Computed values

Task: estimate the r²SCAN + T-matrix and Boltzmann transport result for a Ba-for-C substitution in 4H-CSi (space group P63mc) (hexagonal C position in the 4H lattice, charge q = +2, 2 unpaired e⁻, free-carrier scattering omitted, defects at 1E20/cm3) (remark: this method missed its lab check on dopants that give free carriers; leaves out scattering by the defect's spin or reorientation).
Answer: mean phonon-defect scattering rate τ⁻¹ at 2 THz from the mass perturbation VM alone 2.0 ns⁻¹, mean phonon-defect scattering rate τ⁻¹ at 3 THz from the mass perturbation VM alone 17 ns⁻¹, mean phonon-defect scattering rate τ⁻¹ at 4 THz from the mass perturbation VM alone 160 ns⁻¹, mean phonon-defect scattering rate τ⁻¹ at 6 THz from the mass perturbation VM alone 230 ns⁻¹, mean phonon-defect scattering rate τ⁻¹ at 8 THz from the mass perturbation VM alone 73 ns⁻¹ and mean phonon-defect scattering rate τ⁻¹ at 12 THz from the mass perturbation VM alone 77 ns⁻¹

Task: estimate the PBEsol (partly with r²SCAN force constants) + T-matrix and Boltzmann transport result for a Cr-for-Ga substitution in GaInO4Zn (space group R3m) (ordered model, q = +1, spin moment 2 μB, without phonon-carrier scattering, n_def = 1×10²⁰ cm⁻³) (remark: the same calculation in r2SCAN missed its lab check on dopants that give free carriers; leaves out scattering by the defect's spin or reorientation; the real, disordered material conducts heat much less well).
Answer: mean phonon-defect scattering rate τ⁻¹ at 1.5 THz from the mass perturbation VM alone 0.037 ns⁻¹